At the LDA level, Ga2CS (P3m1, no. 156) (+2% biaxial strain in the (0001) plane) shows an elastic strain energy of 10.59 meV per atom and an average in-plane normal stress (+ tensile, − compressive) of 5.258 GPa.